{"formula": "NdPaSe4", "sg": "C2/m", "xc": "r²SCAN+rVV10", "electron band mass [m₀]": 4.60}
{"formula": "Pr2SiO4(CO3)", "sg": "P-1", "xc": "r2SCAN", "electron band mass [m₀]": 3.20}
{"formula": "SrTm2O4", "sg": "Pnma", "xc": "r2SCAN", "electron band mass [m₀]": 0.72}
{"formula": "C18H8F2S2", "sg": "P21/c", "xc": "r²SCAN+rVV10", "electron band mass [m₀]": 4.70}
{"formula": "KAgThS3", "sg": "Cmcm", "xc": "r²SCAN+rVV10", "electron band mass [m₀]": 1.40}
{"formula": "Rb2PtH6", "sg": "Fm-3m", "xc": "r2SCAN", "electron band mass [m₀]": 0.69}
{"formula": "Ba2O(SO4)", "sg": "C2/m", "xc": "r2SCAN", "electron band mass [m₀]": 0.57}
{"formula": "C14H8N2", "sg": "C2/c", "xc": "r²SCAN+rVV10", "electron band mass [m₀]": 5.00}
{"formula": "CuZnO(AsO4)", "sg": "Pnnm", "xc": "r2SCAN", "electron band mass [m₀]": 7.40}
{"formula": "LuRhF6", "sg": "Fm-3m", "xc": "r2SCAN", "electron band mass [m₀]": 1.60}
{"formula": "Rb2Co3S4", "sg": "Ibam", "xc": "r2SCAN", "electron band mass [m₀]": 3.20}
{"formula": "Cs3La2YO6", "sg": "C2/m", "xc": "r2SCAN", "electron band mass [m₀]": 0.54}
{"formula": "RbNaAuH3", "sg": "P63/mmc", "xc": "r2SCAN", "electron band mass [m₀]": 0.61}
{"formula": "CaBi2Ta2O9", "sg": "C2/m", "xc": "r2SCAN", "electron band mass [m₀]": 0.48}
{"formula": "C17H16O3S", "sg": "P-1", "xc": "r²SCAN+rVV10", "electron band mass [m₀]": 6.90}
{"formula": "Ca2PbSi3O9", "sg": "P-1", "xc": "r2SCAN", "electron band mass [m₀]": 1.30}
{"formula": "MnGe13Si17P", "sg": "Pm", "xc": "r2SCAN", "electron band mass [m₀]": 0.67}
{"formula": "BaPb3Ti4O12", "sg": "Pmm2", "xc": "r2SCAN", "electron band mass [m₀]": 0.93}
{"formula": "C13H14Cl2CoN2", "sg": "P21/m", "xc": "r²SCAN+rVV10", "electron band mass [m₀]": 11.00}
{"formula": "Cs2NaAsBr6", "sg": "Fm-3m", "xc": "r²SCAN+rVV10", "electron band mass [m₀]": 0.44}
{"formula": "LuSCl", "sg": "Pmmn", "xc": "r²SCAN+rVV10", "electron band mass [m₀]": 0.73}
{"formula": "C11H9Cl2N3O5", "sg": "P-1", "xc": "r²SCAN+rVV10", "electron band mass [m₀]": 28.00}
{"formula": "Cd2MnPaO6", "sg": "P-1", "xc": "r²SCAN+U", "electron band mass [m₀]": 5.10}
{"formula": "C14H17N5O", "sg": "P-1", "xc": "r²SCAN+rVV10", "electron band mass [m₀]": 15.00}